Computed values

| Crystal | System | Theory | Remark | Result |
|---|---|---|---|---|
| Σ5 (430)/(100)[001] asymmetric tilt grain boundary in fcc Ir | - | r²SCAN + Landauer transport | this method missed its lab check; may not be converged | RA product 0.750 fΩ m²; mean electron reflectance 60.3 %; G/A (Landauer) 0.8044 ×10¹⁵ S/m² |
| CsCl-type NiAl(110) / one sheet of 2H-TaS2 / CsCl-type NiAl(110) junction | ordered from the bottom up, 4:5:4 surface-cell coincidence, maximum strain 1.4%, close-packed rows of each crystal rotated from the preceding one's by 25° then 25°, zigzag rows for the 2D layer | LAK + Landauer transport | the same calculation in r2SCAN missed its lab check on sharp joins of pure metals; an idealized interface | RA product 11.6 fΩ m²; mean electron reflectance 92.2 %; G/A (Landauer) 0.07917 ×10¹⁵ S/m² |
| the rock-salt ZrN(001) / fcc Ir(111) junction | listed from the bottom up, matched at 3:5 surface cells, strained by up to 1.3%, each crystal's close-packed rows turned from the last one's by 14° | LAK + Landauer transport | the same calculation in r2SCAN missed its lab check on sharp joins of pure metals; an idealized interface | RA product 10.6 fΩ m²; mean electron reflection coefficient for incidence from the bottom ZrN layer 91.6 %; R̄ (incident from top Ir) 95.3 %; G/A (Landauer) 0.08791 ×10¹⁵ S/m² |
| hcp Ru(0001) / hcp Ru(0001) interface with 7 B atoms per nm² inserted | listed in order from bottom to top, close-packed rows aligned in plane | PBEsol + Landauer transport | the same calculation in r2SCAN missed its lab check on sharp joins of pure metals; an idealized interface | RA product 0.498 fΩ m²; mean electron reflectance 45.7 %; G/A (Landauer) 0.9174 ×10¹⁵ S/m² |
| MnP-type NiSi(010) / 28.1 O atoms nm⁻² / MnP-type NiSi(010) | listed in order from bottom to top, close-packed rows aligned in plane | r²SCAN + Landauer transport | this method missed its lab check on sharp joins of pure metals; an idealized interface; tunneling, so only an order of magnitude; a lower structure may exist | RA product 985 fΩ m²; mean electron reflectance 99.8 %; G/A (Landauer) 0.001014 ×10¹⁵ S/m² |
| hcp-Ru(0001)/B1-TiN(001)/hcp-Ru(0001) trilayer with a spacer 4 atomic planes thick | layers named in order from the bottom, domain matching 16:11:16 in surface cells, strain within 2.1%, close-packed rows offset in azimuth by 4° then 4° relative to the preceding layer | LAK + Landauer transport | the same calculation in r2SCAN missed its lab check on sharp joins of pure metals; an idealized interface | RA product 1.83 fΩ m²; mean electron reflectance 75.6 %; G/A (Landauer) 0.4136 ×10¹⁵ S/m² |
| Ir-rich (1 1 1) antiphase boundary with displacement vector 1/2[1 -1 1] in CsCl-type IrAl | - | LAK + Landauer transport | the same calculation in r2SCAN missed its lab check on pure metals' clean boundaries; may not be converged | RA product 6.26 fΩ m²; mean electron reflectance 63.9 %; G/A (Landauer) 0.1021 ×10¹⁵ S/m² |
| the bcc Mo(110) / 7 atomic planes of N-terminated rock-salt TaN(111) / bcc Mo(110) junction | listed from the bottom up, matched at 6:5:6 surface cells, strained by up to 0.9%, each crystal's close-packed rows turned from the last one's by 19° then 19° | PBEsol + Landauer transport | the same calculation in r2SCAN missed its lab check on sharp joins of pure metals; an idealized interface | RA product 2.83 fΩ m²; mean electron reflectance 77.6 %; G/A (Landauer) 0.2741 ×10¹⁵ S/m² |
| Σ41 (443)[1-10] symmetric tilt grain boundary in bcc Mo | - | LAK + Landauer transport | the same calculation in r2SCAN missed its lab check | RA product 0.962 fΩ m²; mean electron reflectance 52.7 %; G/A (Landauer) 0.5479 ×10¹⁵ S/m² |
| bcc-W ATGB Σ3 (44-5)/(-2-27) (tilt axis [1-10]) | - | LAK + Landauer transport | the same calculation in r2SCAN missed its lab check | RA product 1.35 fΩ m²; mean reflection coefficient for electrons arriving from the (44-5) grain 49.4 %; mean reflection coefficient for electrons arriving from the (-2-27) grain 51.0 %; G/A (Landauer) 0.3717 ×10¹⁵ S/m² |
| Σ7 (321)[-111] symmetric tilt grain boundary in fluorite NiSi2 | - | r²SCAN + Landauer transport | this method missed its lab check on pure metals' clean boundaries | RA product 3.97 fΩ m²; mean electron reflectance 68.7 %; G/A (Landauer) 0.1730 ×10¹⁵ S/m² |
| antiphase boundary on (0 1 1) with displacement vector 1/2[1 0 0] in fluorite PtAl2 | - | LAK + Landauer transport | the same calculation in r2SCAN missed its lab check on pure metals' clean boundaries | RA product 0.890 fΩ m²; mean electron reflectance 44.5 %; G/A (Landauer) 0.4997 ×10¹⁵ S/m² |
| twin boundary on (314) in C11b WSi2 | - | PBEsol + spin-orbit coupling + Landauer transport | the same calculation in r2SCAN missed its lab check on pure metals' clean boundaries; may not be converged; sensitive to the cell, as the crystal has few channels | RA product 9.04 fΩ m²; mean electron reflectance 58.2 %; G/A (Landauer) 0.06439 ×10¹⁵ S/m² |
| Cu(111)/RuAl(110) interface (fcc/CsCl structure) | stack given from the bottom upwards, 12:5 matched surface cells, coherency strain up to 1.9%, azimuthal misorientation 5° between successive crystals' close-packed rows | LDA + Landauer transport | the same calculation in r2SCAN missed its lab check on sharp joins of pure metals; an idealized interface; its magnetic state is unsure | RA product 0.974 fΩ m²; mean electron reflection probability for incidence from the lower Cu 50.1 %; average reflection probability of electrons arriving from the overlying RuAl 58.5 %; G/A (Landauer) 0.5573 ×10¹⁵ S/m² |
| Si-terminated fluorite CoSi2(111)/O/Si-terminated fluorite CoSi2(111) junction with 3.3 O atoms/nm² | layers listed bottom to top, parallel close-packed rows, the two electrodes aligned | r²SCAN + Landauer transport | this method missed its lab check on sharp joins of pure metals; an idealized interface; may not be converged; a lower structure may exist | RA product 1.61 fΩ m²; mean electron reflectance 57.1 %; G/A (Landauer) 0.3548 ×10¹⁵ S/m² |
| the Σ11 (441)/(-2-25)[1-10] asymmetric tilt grain boundary in CsCl-type RhAl | - | r²SCAN + Landauer transport | this method missed its lab check on pure metals' clean boundaries; may not be converged | RA product 5.00 fΩ m²; mean reflection coefficient for electrons arriving from the (441) grain 67.5 %; mean reflection coefficient for electrons arriving from the (-2-25) grain 68.5 %; G/A (Landauer) 0.1360 ×10¹⁵ S/m² |
| Σ15 (5-12)[11-2] symmetric tilt grain boundary in fcc Cu | - | PBEsol + Landauer transport | the same calculation in r2SCAN missed its lab check | RA product 0.127 fΩ m²; mean electron reflectance 12.7 %; G/A (Landauer) 0.9998 ×10¹⁵ S/m² |
| the fcc Rh(111) / 4 atomic planes of hcp Re(0001) / fcc Rh(111) junction | listed from the bottom up, strained by up to 1.7%, close-packed rows parallel, the two leads aligned | PBEsol + Landauer transport | the same calculation in r2SCAN missed its lab check on sharp joins of pure metals; an idealized interface; a lower structure may exist | RA product 1.15 fΩ m²; mean electron reflectance 71.6 %; G/A (Landauer) 0.6224 ×10¹⁵ S/m² |
| hcp Ru(0001) / 7.2 F atoms per nm² / CsCl-type RuAl(110) junction | layers bottom-up, 15:8 surface cells, max. strain 2%, close-packed directions parallel | LDA + Landauer transport | the same calculation in r2SCAN missed its lab check on sharp joins of pure metals; an idealized interface; its magnetic state is unsure; a lower structure may exist | RA product 1.87 fΩ m²; mean electron reflection probability for incidence from the lower Ru 76.2 %; average reflection probability of electrons arriving from the overlying RuAl 71.0 %; G/A (Landauer) 0.3947 ×10¹⁵ S/m² |
| C54 TiSi2(001) / Si-terminated fluorite NiSi2(111) junction | layers listed bottom to top, 7:12 surface-cell match, strain up to 2.5%, close-packed rows of each crystal rotated 18° from those of the previous one, a < b < c setting | LAK + Landauer transport | the same calculation in r2SCAN missed its lab check on sharp joins of pure metals; an idealized interface | RA product 2.91 fΩ m²; mean electron reflection coefficient for incidence from the bottom TiSi2 layer 58.3 %; average reflection probability of electrons arriving from the overlying NiSi2 65.5 %; G/A (Landauer) 0.2127 ×10¹⁵ S/m² |
| 69° (-7 -1 -4)/(-1 -2 3) asymmetric grain boundary in θ-CuAl2 | - | LAK + Landauer transport | the same calculation in r2SCAN missed its lab check on pure metals' clean boundaries; a lower structure may exist | RA product 0.879 fΩ m²; mean reflection coefficient for electrons arriving from the (-7 -1 -4) grain 44.2 %; mean reflection coefficient for electrons arriving from the (-1 -2 3) grain 46.8 %; G/A (Landauer) 0.5178 ×10¹⁵ S/m² |
| the hcp Ru(0001) / D022 Al3Ta(112) junction | listed from the bottom up, matched at 13:3 surface cells, strained by up to 2%, each crystal's close-packed rows turned from the last one's by 21° | LAK + Landauer transport | the same calculation in r2SCAN missed its lab check on sharp joins of pure metals; an idealized interface; sensitive to the cell, as the crystal has few channels | RA product 6.67 fΩ m²; mean electron reflection probability for incidence from the lower Ru 94.5 %; average reflection probability of electrons arriving from the overlying Al3Ta 29.7 %; G/A (Landauer) 0.09318 ×10¹⁵ S/m² |
| C11b MoSi2(110) / CsCl-type IrAl(110) junction | stack given from the bottom upwards, 8:11 matched surface cells, coherency strain up to 2%, azimuthal misorientation 13° between successive crystals' close-packed rows | LAK + Landauer transport | the same calculation in r2SCAN missed its lab check on sharp joins of pure metals; an idealized interface; sensitive to the cell, as the crystal has few channels | RA product 26.9 fΩ m²; mean electron reflection coefficient for incidence from the bottom MoSi2 layer 70.4 %; average reflection probability of electrons arriving from the overlying IrAl 89.8 %; G/A (Landauer) 0.02979 ×10¹⁵ S/m² |
| the Σ51 (117)[1-10] symmetric tilt grain boundary in CsCl-type RuAl | - | PBEsol + Landauer transport | the same calculation in r2SCAN missed its lab check on pure metals' clean boundaries; its magnetic state is unsure | RA product 0.593 fΩ m²; mean electron reflectance 43.4 %; G/A (Landauer) 0.7313 ×10¹⁵ S/m² |